PBEsol ΔSCF on r2SCAN+rVV10 geometries predicts that a surface Ta atom (bonded to 10 Ta, and to 2 Cl and Si of the adsorbate; 0.2 Å above the adsorbate-free surface's top heavy atom; one of 3 alike) beside reacted Si2Cl6 (split into ClSi (on Ta), 5 × Cl (on Ta) and Si (on Ta)) on bare Ta(110) (coverage 0.81 per nm²) (remark: its lab check passed, but had no case like this; other products may be lower) has a Ta 4f7/2 core-level binding energy relative to EF (calibrated against one experimental peak) of 22.37 eV and a Ta 4f7/2 chemical shift referenced to the substrate's own Ta 4f7/2 line of 0.80 eV.